1. GdRu₄P₁₂ (space group Im3̄): PBE+U maximum local spin moment 6.880 Bohr magnetons